formula; symmetry; system; theory; result; lab value
Mg4 Ni1 Rh1; Cmmm; -2% biaxial strain in the (010) plane; DFT-HSE06; lowest Γ-point phonon frequency excluding acoustic modes (imaginary reported as negative) 144.5 1/cm; -
magnesium aluminum oxide spinel; -; -; DFT-PBEsol; "lowest Γ-point phonon frequency excluding acoustic modes (imaginary reported as negative) 254.2 1/cm; Tr(κ_L)/3 at room temperature 33.33 W/mK; lattice thermal conductivity (κ_xx + κ_yy + κ_zz)/3 at room temperature with one isotope per element 33.73 W/mK"; thermal conductivity 0.15 W/(cm K) (spinel, single crystal, 298 K)